* ScPd2 (Fddd): PBEsol lowest optical phonon at the zone centre (negative if imaginary) -41.64 cm⁻¹
* ordered Cd0.25Hg0.25Zn0.5Se (R3m): PBEsol lowest optical phonon at the zone centre (negative if imaginary) 23.07 cm⁻¹
* NaBaSF (P4/nmm): LDA lowest optical phonon at the zone centre (negative if imaginary) 81.11 cm⁻¹, mean electronic relative permittivity 3.886, long-wavelength refractive index (mean over directions) 1.971, birefringence (extraordinary less ordinary index) -0.079
* B3PAsSb (Imm2): PET-MAD-S 1.6 (machine-learned potential) lowest optical phonon at the zone centre (negative if imaginary) 140.1 cm⁻¹, mean lattice thermal conductivity at 300 K 185.7 W/(m K), mean lattice thermal conductivity at 300 K with a single isotope of each element 223.9 W/(m K)
* HgGa4As4Te (R3m): r2SCAN lowest optical phonon at the zone centre (negative if imaginary) 14.29 cm⁻¹
* BiInTe3 (P21/m): PBEsol lowest optical phonon at the zone centre (negative if imaginary) 15.87 cm⁻¹
* LaSc4 (I4/mmm), +2.4% uniaxial strain along [001]: SevenNet-l3i5 (machine-learned potential) lowest optical phonon at the zone centre (negative if imaginary) 58.23 cm⁻¹
* CaMgIn (P4/nmm), at 4 GPa: PBEsol lowest optical phonon at the zone centre (negative if imaginary) 75.90 cm⁻¹